Simulation summary

We ran r2SCAN on Ni2Si in Pnma (Co2Si-type structure, axes b < a < c, in shear on (010) along [001], other stresses relaxed) and found that its change in volume when sheared to 1.4% strain is 0.0 %, its change in volume when sheared to 3.5% strain is 0.1 %, its change in volume when sheared to 7% strain is 0.2 %, its change in volume when sheared to 10.5% strain is 0.6 %, its change in volume when sheared to 14% strain is 0.8 % and its change in volume when sheared to 17.5% strain is 1.0 %.
We ran r2SCAN on tetragonal Mo5Si3 in I4/mcm, #140 (structure type W5Si3, shear plane (010), shear direction [001], other σ_ij = 0) and found that its change in volume when sheared to 1.4% strain is 0.0 %, its change in volume when sheared to 3.5% strain is 0.1 %, its change in volume when sheared to 7% strain is 0.2 %, its change in volume when sheared to 10.5% strain is 0.5 %, its change in volume when sheared to 14% strain is 0.8 % and its change in volume when sheared to 17.5% strain is 1.2 %.
We ran r2SCAN+rVV10 on rhombohedral Sb2Te3 in R-3m, #166 (tetradymite structure, (0001) shear plane, [2-1-10] shear direction, other stress components relaxed) and found that its change in volume when sheared to 1.4% strain is 0.0 %, its change in volume when sheared to 2.4% strain is 0.2 %, its change in volume when sheared to 3% strain is 0.3 %, its change in volume when sheared to 3.5% strain is 0.3 %, its change in volume when sheared to 4.4% strain is 0.6 % and its change in volume when sheared to 5.2% strain is 0.9 %.
When cubic Rh in Fm-3m, #225 (under uniaxial tension along [211], all other stress components relaxed) is calculated with r2SCAN (remark: run without spin, though a magnetic state lies lower at the highest stress; past the first instability in r2SCAN), the volume change at 10% tensile strain is 5.3 %, the volume change at 12.5% tensile strain is 6.4 %, the volume change at 15% tensile strain is 7.3 % and the volume change at 17.5% tensile strain is 8.1 %.
When orthorhombic O2Zr in Pca2_1, #29 (polar orthorhombic phase (b < c < a), resolved shear on (001) in [100], other stresses zero) is calculated with r2SCAN, the change in volume when sheared to 1.4% strain is 0.0 %, the change in volume when sheared to 3.5% strain is 0.2 %, the change in volume when sheared to 5.2% strain is 0.4 %, the change in volume when sheared to 6.1% strain is 0.6 %, the change in volume when sheared to 6.5% strain is 0.8 % and the change in volume when sheared to 7% strain is 1.0 %.
When tetragonal AlTi in P4/mmm, #123 (L1₀ structure, [110] tensile loading, all other stress components relaxed) is calculated with r2SCAN (remark: past the first instability in r2SCAN), the volume change at 7.5% tensile strain is 2.8 %, the volume change at 10% tensile strain is 3.4 %, the volume change at 12.5% tensile strain is 3.8 %, the volume change at 13.9% tensile strain is 4.0 %, the volume change at 15% tensile strain is 4.1 % and the volume change at 15.6% tensile strain is 4.1 %.
We ran r2SCAN on hexagonal Zr in P6_3/mmc, #194 ((0001)[2-1-10] shear loading, all other σ_ij = 0) and found that its change in volume when sheared to 1.4% strain is 0.0 %, its change in volume when sheared to 3.5% strain is -0.1 %, its change in volume when sheared to 7% strain is -0.2 %, its change in volume when sheared to 10.5% strain is -0.4 %, its change in volume when sheared to 14% strain is -0.6 % and its change in volume when sheared to 15.8% strain is -0.8 %.
We ran r2SCAN on cubic Al2MgO4 in Fd-3m, #227 (spinel-type structure, shear on the (111) plane in the [1-10] direction, remaining stresses relaxed to zero) (remark: past the first instability in r2SCAN) and found that its change in volume when sheared to 28% strain is -2.6 %, its change in volume when sheared to 31.5% strain is -2.7 %, its change in volume when sheared to 35% strain is -2.5 %, its change in volume when sheared to 38.5% strain is -1.8 %, its change in volume when sheared to 42% strain is -0.8 % and its change in volume when sheared to 43.8% strain is -0.3 %.
When CuAl2 in I4/mcm (C16 structure, in shear on (110) along [001], other stresses relaxed) is calculated with r2SCAN, the change in volume when sheared to 1.4% strain is 0.0 %, the change in volume when sheared to 3.5% strain is 0.1 %, the change in volume when sheared to 7% strain is 0.2 %, the change in volume when sheared to 10.5% strain is 0.5 %, the change in volume when sheared to 14% strain is 1.0 % and the change in volume when sheared to 17.5% strain is 1.5 %.
We ran r2SCAN on cubic CdTe in F-43m, #216 (under uniaxial compression along [111], all other stress components relaxed) (remark: past the first instability in r2SCAN) and found that its change in volume when compressed to 26% strain is -14.2 %, its change in volume when compressed to 28% strain is -15.7 % and its change in volume when compressed to 30% strain is -17.2 %.
We ran r2SCAN on ordered Mn-for-Ga substitution (1 per 8 Ga sites) in AsGa in F-43m, #216 (F-43m Ga7MnAs8 cell, zero net charge, [111] tensile loading, transverse and shear stresses relaxed) and found that its volume change at 1% tensile strain is 0.5 %, its volume change at 2.5% tensile strain is 1.3 %, its volume change at 5% tensile strain is 2.7 %, its volume change at 7.5% tensile strain is 4.3 %, its volume change at 10% tensile strain is 6.0 % and its volume change at 12.5% tensile strain is 7.9 %.
We ran r2SCAN on CuBe in Pm-3m (in tension along [110], other stresses relaxed) (remark: past the first instability in r2SCAN) and found that its volume change at 22.5% tensile strain is 15.8 % and its volume change at 25% tensile strain is 17.5 %.
When AlAs in F-43m (under a constant hydrostatic pressure of 8 GPa, in tension along [100], other stresses relaxed, stress and strain counted from the hydrostatic state) is calculated with r2SCAN, the volume change at 1% tensile strain is 0.2 %, the volume change at 2.5% tensile strain is 0.6 %, the volume change at 5% tensile strain is 1.3 %, the volume change at 7.5% tensile strain is 2.0 %, the volume change at 10% tensile strain is 2.9 % and the volume change at 12.5% tensile strain is 3.7 %.
We ran r2SCAN on hexagonal OZn in P6_3mc, #186 (B4 phase, fixed isotropic pressure 8 GPa, tensile axis [2-1-10], all other stresses relaxed, hydrostatic state as the reference for stress and strain) and found that its volume change at 1% tensile strain is 0.2 %, its volume change at 2.5% tensile strain is 0.3 %, its volume change at 5% tensile strain is 0.4 %, its volume change at 7.5% tensile strain is 0.2 %, its volume change at 10% tensile strain is -0.4 % and its volume change at 12.5% tensile strain is -1.4 %.
When cubic SeZn in F-43m, #216 ((111)[1-10] shear loading, all other σ_ij = 0) is calculated with r2SCAN, the change in volume when sheared to 1.4% strain is 0.0 %, the change in volume when sheared to 3.5% strain is 0.0 %, the change in volume when sheared to 7% strain is -0.1 %, the change in volume when sheared to 10.5% strain is -0.3 %, the change in volume when sheared to 14% strain is -0.5 % and the change in volume when sheared to 17.5% strain is -0.8 %.
When NaCl in Fm-3m (in tension along [111], other stresses relaxed) is calculated with r2SCAN, the volume change at 15% tensile strain is 8.5 %, the volume change at 17.5% tensile strain is 10.3 % and the volume change at 20% tensile strain is 12.2 %.
We ran r2SCAN on cubic CNb in Fm-3m, #225 (under uniaxial tension along [110], all other stress components relaxed) (remark: past the first instability in r2SCAN) and found that its volume change at 40% tensile strain is 20.7 %, its volume change at 42.5% tensile strain is 22.4 % and its volume change at 45% tensile strain is 23.8 %.
We ran r2SCAN on cubic AsB in F-43m, #216 ((110)[1-10] shear loading, all other σ_ij = 0) and found that its change in volume when sheared to 42% strain is -2.6 %, its change in volume when sheared to 45.5% strain is -3.1 % and its change in volume when sheared to 49% strain is -3.6 %.
When Ti2N in P42/mnm (anti-rutile-type structure, in tension along [001], other stresses relaxed) is calculated with r2SCAN, the volume change at 30% tensile strain is 15.5 %, the volume change at 32.5% tensile strain is 16.6 % and the volume change at 35% tensile strain is 17.8 %.
We ran r2SCAN on cubic CSi in F-43m, #216 ((001)[100] shear loading, all other σ_ij = 0) (remark: past the peak, where the crystal may have given way) and found that its change in volume when sheared to 36.8% strain is -7.7 %.
When hexagonal BN in P6_3/mmc, #194 (layered hexagonal polymorph under tensile loading along [2-1-10], other stresses relaxed) is calculated with r2SCAN+rVV10 (remark: past the first instability in r2SCAN+rVV10), the volume change at 40% tensile strain is 13.3 %.
When tetragonal Al3Ru2 in I4/mmm, #139 (structure type Os2Al3, shear plane (010), shear direction [100], other σ_ij = 0) is calculated with r2SCAN, the change in volume when sheared to 1.4% strain is 0.0 %, the change in volume when sheared to 3.5% strain is 0.1 %, the change in volume when sheared to 7% strain is 0.4 %, the change in volume when sheared to 10.5% strain is 1.0 %, the change in volume when sheared to 14% strain is 1.7 % and the change in volume when sheared to 17.5% strain is 2.7 %.
When cubic TeZn in F-43m, #216 ((111)[1-10] shear loading, all other σ_ij = 0) is calculated with r2SCAN, the change in volume when sheared to 1.4% strain is 0.0 %, the change in volume when sheared to 3.5% strain is 0.0 %, the change in volume when sheared to 7% strain is -0.1 %, the change in volume when sheared to 10.5% strain is -0.2 %, the change in volume when sheared to 14% strain is -0.4 % and the change in volume when sheared to 17.5% strain is -0.7 %.
We ran r2SCAN on tetragonal Al3Nb in I4/mmm, #139 (D0₂₂ structure, uniaxial strain (not stress) normal to (100), lateral lattice constrained) and found that its volume change at 1.2% tensile strain is 1.2 %, its volume change at 3% tensile strain is 3.0 %, its volume change at 6% tensile strain is 6.0 %, its volume change at 9% tensile strain is 9.0 %, its volume change at 12% tensile strain is 12.0 % and its volume change at 15% tensile strain is 15.0 %.